DFT results

antiperovskite MgCCo3 (non-spin-polarized) was studied in GGA-PBE, where its N(E) within ~0.4 eV of EF equals 0.947 states/eV per atom and its total energy with respect to the ferromagnetically initialised solution equals 15.86 meV per Co atom.
Cs2AgInBr6 in P4/mmm was studied in GGA-PBEsol, where its mean atomic volume equals 32.9 Å3/atom.
Within GGA-PBE, TiMo3 in Pm-3n is found to have a N(E) within ~0.2 eV of EF of 0.915 states/eV per atom.
Within SevenNet-0 (machine-learned potential), Zr4TiC2N3 in I4/mmm is found to have a K0 of 228 GPa.
SnCSi2O8 in Imm2 was studied in WC, where its electron effective mass m* equals 0.34 m_e.
Within PBE+U, Pr2Mn3Sb3O14 in C2/m is found to have a mean atomic volume of 12.9 Å3/atom.
La3FeAl2O9 in Cmmm was studied in GGA-PBEsol, where its total magnetic moment per atom equals 0.09 μB/atom.
BeCdSi2P4 in I-4 (external pressure of 8 GPa) was studied in GGA-PBE, where its static dielectric constant equals 12.0.